luzonite-type Ga₃AlAs₄, substitutional W impurity at the Al site, chemically ordered alloy by DFT-r2SCAN → nearest-neighbour distance dNN of W (neighbour: As), charge +1 2.47 Å, distance of the W atom from the lattice site, charge +1 0.01 Å, nearest-neighbour distance dNN of W (neighbour: As), charge -1 2.43 Å, distance of the W atom from the lattice site, charge -1 0.01 Å